DFT results

When Ga3Al2P5 [Cmc21] is calculated with DFT (r2SCAN), the calculated density is 3.41 g/cm3, the energy relative to competing phases is 9 meV/atom and the cohesive energy is 3.87 eV per atom.
We ran DFT (r2SCAN) on copper fluoride (CuF) [P3_121] and found that its volume per atom is 12.2 Å3/atom.
We ran DFT (r2SCAN) on SrBeSi [Imma] and found that its magnetic moment is 0.08 μB/atom.
When the (102) surface of neodymium magnesium tin antimonide (NdMgSnSb) [P4/nmm] is calculated with RPBE, the ΔE_ads of undissociated NH3 at the RPBE level is -0.80 eV.
We ran r2SCAN+rVV10 on Pa3In intermetallic [I4/mmm] and found that its formation energy from the elements is -0.03 eV per atom.
When minrecordite CaZnC2O6 is calculated with DFT (r2SCAN), the calculated density is 3.50 g/cm3, the energy relative to competing phases is 1 meV/atom and the cohesive energy is 5.59 eV per atom. Experimentally, it has a density of 3.445 g/cm³ (minrecordite, calculated from measured cell, X-ray density).
When samarium ruthenium germanide (SmRuGe) [P4/nmm] is calculated with DFT-PBEsol (remark: 4f moments left out), the magnetic moment is 0.00 μB/atom.
We ran DFT (r2SCAN) on Tb2LuPt [Pnma] (remark: 4f moments left out; the magnetic order is undecided) and found that its magnetic moment is 0.26 μB/atom.
When AuPo [C2/m] is calculated with r2SCAN+rVV10, the magnetic moment is 0.00 μB/atom.
We ran DD-RSH-CAM with spin-orbit coupling on β-CsCl and found that its calculated DD-RSH-CAM E_g(min. direct) − E_g(fundamental) is 0.08 eV.
When indium gallium aluminum oxide (In2GaAlO6) [Pm] is calculated with DFT (r2SCAN), the calculated density is 6.27 g/cm3, the energy relative to competing phases is 29 meV/atom and the cohesive energy is 5.07 eV per atom.
When BaGa intermetallic [Cmcm] is calculated with DFT-PBE, the calculated density is 4.84 g/cm3, the cohesive energy is 2.62 eV per atom and the DOS at the Fermi level is 1.53 per eV per atom.
We ran DFT (r2SCAN) on ferroelectric NaNO2 and found that its calculated E_g is 2.86 eV. In experiments on it, the optical gap is 3.14 eV (293 K).
When Ca2H2P2O8 [C2] is calculated with DFT (r2SCAN), the formation energy from the elements is -2.55 eV per atom. In the lab, CaHPO4 (P-1) shows a formation enthalpy of -435.2 kcal/mol (298 K).
When type-A epitaxial IrSi2 on 3 × 10²⁰ cm⁻³ doped Si with 1/3 phosphorus occupancy in plane 0 is calculated with PBE, the electron SBH is 0.496 eV, the work of separation is 2.33 J/m^2, the depth of the Fermi level in the slab's own bands is 0.00 eV and the log10 of the p-type specific contact resistivity is -9.09 Ω cm².
When CaSiN2 [I-42d] is calculated with DFT (r2SCAN), the formation energy from the elements is -1.43 eV per atom.